Calculated properties

Task: estimate the SCAN result for BaSrTa2N2O4 in Cm (remark: doubtful: it includes the strain energy of another functional's geometry).
Answer: ΔE<sub>mix</sub> vs. Ima2 SrTaNO<sub>2</sub> and Ima2 BaTaNO<sub>2</sub> 9.099 meV/atom